AgInCr₄Se₈ [F4̄3m] / DFT (r2SCAN) / formation energy per atom: -0.8 eV/atom
Na₃BO₃ [Cmcm] / hybrid DFT (HSE06) / calculated energy band gap: 4.3 eV
Pa₃N₄ [I4̄3d], (100) surface plane / DFT (r2SCAN) / specific surface energy: 1.3 J/m2
Ru₇C [P3̄m1] / DFT (r2SCAN) / formation energy per atom: 0.1 eV/atom